Computed values

## Pca2_1 HfO2:(Y,Sc) with 6.25% Y and 6.25% Sc on the cation sublattice and 3.12% charge-compensating V_O on the O sublattice, at zero stress, single quasirandom Hf28Y2Sc2O62 supercell without domain walls, tensor axes: 1 long axis, 3 along P (P = 0 in fluorite)
PBEsol results
remark: not checked against measurements
piezoelectric strain constant d33: -1.6 pm/V
piezoelectric strain constant d31: -1.0 pm/V
piezoelectric strain constant d32: -2.2 pm/V
piezoelectric strain constant d15: -0.6 pm/V
piezoelectric strain constant d24: 8.1 pm/V
d33,f (clamped film, along c): -2.66 pm/V

## GaN (wurtzite), Li content 2.08% and Si content 4.17% of cation sites, fully relaxed, single Ga45Si2LiN48 SQS, single domain
PBEsol results
remark: the same calculation in r2SCAN+rVV10 missed its lab check
piezoelectric strain constant d33: 2.8 pm/V
piezoelectric strain constant d31: -1.5 pm/V
piezoelectric strain constant d15: -3.3 pm/V
d33,f (clamped film, along c): 2.04 pm/V

## wz-Ga0.75Sc0.25N with a cation-site In concentration of 8.33%, fully relaxed, single Ga32Sc12In4N48 SQS, single domain
r2SCAN+rVV10 results
remark: this method missed its lab check
piezoelectric strain constant d33: 9.5 pm/V
piezoelectric strain constant d31: -3.9 pm/V
piezoelectric strain constant d15: -3.8 pm/V
d33,f (clamped film, along c): 5.94 pm/V

## polar orthorhombic (Pca21) ZrO2 with Sn on 3.12% of the cation sites, stress-free, one quasi-random Zr31SnO64 cell, single domain, axis 1 the long one and 3 along the polarization as counted from fluorite
r2SCAN+rVV10 results
remark: not checked against measurements
piezoelectric strain constant d33: -3.0 pm/V
piezoelectric strain constant d31: -3.6 pm/V
piezoelectric strain constant d32: -3.0 pm/V
piezoelectric strain constant d15: -3.6 pm/V
piezoelectric strain constant d24: 7.7 pm/V
d33,f (clamped film, along c): -4.95 pm/V

## wurtzite Al0.75Sc0.25N with Zn on 8.33% of the cation sites and Zr on 8.33% of the cation sites, stress-free, one quasi-random Al28Sc12Zr4Zn4N48 cell, single domain
r2SCAN+rVV10 results
remark: this method missed its lab check
piezoelectric strain constant d33: 24.0 pm/V
piezoelectric strain constant d31: -8.8 pm/V
piezoelectric strain constant d15: -3.1 pm/V
d33,f (clamped film, along c): 12.61 pm/V

## wurtzite Al0.67Sc0.33N with B on 8.33% of the cation sites, stress-free, one quasi-random Al28Sc16B4N48 cell, single domain
LDA results
remark: the same calculation in r2SCAN+rVV10 missed its lab check
piezoelectric strain constant d33: 30.1 pm/V
piezoelectric strain constant d31: -10.6 pm/V
piezoelectric strain constant d15: -2.6 pm/V
d33,f (clamped film, along c): 14.46 pm/V

## GaN (wurtzite), Ca content 12.5% and Zr content 12.5% of cation sites, fully relaxed, single Ga36Ca6Zr6N48 SQS, single domain
LDA results
remark: the same calculation in r2SCAN+rVV10 missed its lab check
piezoelectric strain constant d33: 10.5 pm/V
piezoelectric strain constant d31: -4.3 pm/V
piezoelectric strain constant d15: -4.2 pm/V
d33,f (clamped film, along c): 6.38 pm/V

## wurtzite Al0.83Sc0.17N with La on 8.33% of the cation sites, stress-free, one quasi-random Al36Sc8La4N48 cell, single domain
LDA results
remark: the same calculation in r2SCAN+rVV10 missed its lab check
piezoelectric strain constant d33: 15.5 pm/V
piezoelectric strain constant d31: -6.0 pm/V
piezoelectric strain constant d15: -5.7 pm/V
d33,f (clamped film, along c): 9.49 pm/V

## GaN (wurtzite), Mg content 25% and Nb content 12.5% of cation sites, fully relaxed, single Ga30Mg12Nb6N48 SQS, single domain
r2SCAN+rVV10 results
remark: this method missed its lab check
piezoelectric strain constant d33: 7.2 pm/V
piezoelectric strain constant d31: -2.8 pm/V
piezoelectric strain constant d15: -3.3 pm/V
d33,f (clamped film, along c): 4.95 pm/V

## wz-AlN with a cation-site La concentration of 33.3%, fully relaxed, single Al32La16N48 SQS, single domain
PBEsol results
remark: the same calculation in r2SCAN+rVV10 missed its lab check
piezoelectric strain constant d33: 12.1 pm/V
piezoelectric strain constant d31: -7.1 pm/V
piezoelectric strain constant d15: -21.5 pm/V
d33,f (clamped film, along c): 5.76 pm/V

## Zr-substituted wurtzite GaN (cation-site fraction 12.5%) with compensating cation vacancies (cation-site fraction 4.17%), fully relaxed, single Ga40Zr6N48 SQS, single domain
PBEsol results
remark: the same calculation in r2SCAN+rVV10 missed its lab check
piezoelectric strain constant d33: 7.8 pm/V
piezoelectric strain constant d31: -2.8 pm/V
piezoelectric strain constant d15: -3.3 pm/V
d33,f (clamped film, along c): 5.75 pm/V

## polar orthorhombic (Pca21) ZrO2 with Y on 3.12% of the cation sites and V on 3.12% of the cation sites, at zero stress, single quasirandom Zr30YVO64 supercell without domain walls, tensor axes: 1 long axis, 3 along P (P = 0 in fluorite)
r2SCAN results
remark: not checked against measurements
piezoelectric strain constant d33: -2.0 pm/V
piezoelectric strain constant d31: -6.3 pm/V
piezoelectric strain constant d32: -2.9 pm/V
piezoelectric strain constant d15: -6.8 pm/V
piezoelectric strain constant d24: 9.5 pm/V
d33,f (clamped film, along c): -4.42 pm/V

## wurtzite ZnO with Sr on 8.33% of the cation sites, stress-free, one quasi-random Zn44Sr4O48 cell, single domain
r2SCAN results
remark: the same calculation in r2SCAN+rVV10 missed its lab check
piezoelectric strain constant d33: 14.8 pm/V
piezoelectric strain constant d31: -7.2 pm/V
piezoelectric strain constant d15: -13.8 pm/V
d33,f (clamped film, along c): 6.85 pm/V

## wurtzite AlN with Li on 8.33% of the cation sites and Ti on 16.7% of the cation sites, stress-free, one quasi-random Al36Ti8Li4N48 cell, single domain
HSE06 results
remark: the same calculation in r2SCAN+rVV10 missed its lab check
piezoelectric strain constant d33: 10.8 pm/V
piezoelectric strain constant d31: -3.7 pm/V
piezoelectric strain constant d15: -2.0 pm/V
d33,f (clamped film, along c): 7.48 pm/V

## wurtzite GaN with Ca on 16.7% of the cation sites and Zr on 16.7% of the cation sites, stress-free, one quasi-random Ga32Ca8Zr8N48 cell, single domain
r2SCAN results
remark: the same calculation in r2SCAN+rVV10 missed its lab check
piezoelectric strain constant d33: 11.5 pm/V
piezoelectric strain constant d31: -5.1 pm/V
piezoelectric strain constant d15: -4.4 pm/V
d33,f (clamped film, along c): 6.37 pm/V

## GaN (wurtzite), Mg content 25% and Zr content 25% of cation sites, fully relaxed, single Ga24Mg12Zr12N48 SQS, single domain
HSE06 results
remark: the same calculation in r2SCAN+rVV10 missed its lab check
piezoelectric strain constant d33: 28.1 pm/V
piezoelectric strain constant d31: -9.6 pm/V
piezoelectric strain constant d15: -3.1 pm/V
d33,f (clamped film, along c): 15.53 pm/V

## AlN (wurtzite), In content 16.7% and Gd content 16.7% of cation sites, fully relaxed, single Al32In8Gd8N48 SQS, single domain
LDA results
remark: the same calculation in r2SCAN+rVV10 missed its lab check
piezoelectric strain constant d33: 9.4 pm/V
piezoelectric strain constant d31: -4.3 pm/V
piezoelectric strain constant d15: -6.0 pm/V
d33,f (clamped film, along c): 5.85 pm/V

## polar orthorhombic (Pca21) HfO2 with La on 3.12% of the cation sites and Nb on 3.12% of the cation sites, at zero stress, single quasirandom Hf30LaNbO64 supercell without domain walls, tensor axes: 1 long axis, 3 along P (P = 0 in fluorite)
PBEsol results
remark: not checked against measurements
piezoelectric strain constant d33: -2.2 pm/V
piezoelectric strain constant d31: -3.4 pm/V
piezoelectric strain constant d32: -1.7 pm/V
piezoelectric strain constant d15: -2.8 pm/V
piezoelectric strain constant d24: 8.3 pm/V
d33,f (clamped film, along c): -3.85 pm/V

## polar orthorhombic (Pca21) Hf0.5Zr0.5O2 with La on 12.5% of the cation sites and Nb on 12.5% of the cation sites, at zero stress, single quasirandom Hf12Zr12La4Nb4O64 supercell without domain walls, tensor axes: 1 long axis, 3 along P (P = 0 in fluorite)
r2SCAN+rVV10 results
remark: not checked against measurements; uncertain, as one strain is very soft; linear only in small strains
piezoelectric strain constant d33: -11.8 pm/V
piezoelectric strain constant d31: -18.0 pm/V
piezoelectric strain constant d32: 0.5 pm/V
piezoelectric strain constant d15: -5.7 pm/V
piezoelectric strain constant d24: 12.8 pm/V

## polar o-phase of ZrO2 (space group Pca2_1) doped with Ta at 12.5% of cation sites and charge-balanced by vacancies on 3.12% of cation sites, at zero stress, single quasirandom Zr27Ta4O64 supercell without domain walls, tensor axes: 1 long axis, 3 along P (P = 0 in fluorite)
PBEsol results
remark: not checked against measurements
piezoelectric strain constant d33: -3.6 pm/V
piezoelectric strain constant d31: -3.1 pm/V
piezoelectric strain constant d32: -2.8 pm/V
piezoelectric strain constant d15: -3.1 pm/V
piezoelectric strain constant d24: 11.9 pm/V
d33,f (clamped film, along c): -5.46 pm/V

## GaN (wurtzite), Zn content 25% and Nb content 12.5% of cation sites, fully relaxed, single Ga30Zn12Nb6N48 SQS, single domain
HSE06 results
remark: the same calculation in r2SCAN+rVV10 missed its lab check
piezoelectric strain constant d33: 4.5 pm/V
piezoelectric strain constant d31: -1.9 pm/V
piezoelectric strain constant d15: -2.3 pm/V
d33,f (clamped film, along c): 3.25 pm/V

## w-GaN with 4.17% P on the anion sublattice, fully relaxed Ga48P2N46 supercell, single-domain
PBEsol results
remark: the same calculation in r2SCAN+rVV10 missed its lab check
piezoelectric strain constant d33: 2.6 pm/V
piezoelectric strain constant d31: -1.4 pm/V
piezoelectric strain constant d15: -3.0 pm/V
d33,f (clamped film, along c): 1.97 pm/V

## polar orthorhombic (Pca21) ZrO2 with Al on 12.5% of the cation sites and Ta on 12.5% of the cation sites, stress-free, one quasi-random Zr24Al4Ta4O64 cell, single domain, axis 1 the long one and 3 along the polarization as counted from fluorite
r2SCAN results
remark: not checked against measurements; uncertain, as one strain is very soft
piezoelectric strain constant d33: -4.2 pm/V
piezoelectric strain constant d31: -21.3 pm/V
piezoelectric strain constant d32: -1.1 pm/V
piezoelectric strain constant d15: -20.6 pm/V
piezoelectric strain constant d24: 6.5 pm/V

## beryllium-doped HfO2 in the polar Pca2_1 phase, Be on 9.38% of cation sites with compensating V_O on 4.69% of O sites, at zero stress, single quasirandom Hf29Be3O61 supercell without domain walls, tensor axes: 1 long axis, 3 along P (P = 0 in fluorite)
LDA results
remark: not checked against measurements; the polar phase is strongly distorted; a more distorted form of the stress-free polar phase is lower
piezoelectric strain constant d33: -1.6 pm/V
piezoelectric strain constant d31: 0.6 pm/V
piezoelectric strain constant d32: -1.6 pm/V
piezoelectric strain constant d15: 2.2 pm/V
piezoelectric strain constant d24: 10.9 pm/V
d33,f (clamped film, along c): -1.98 pm/V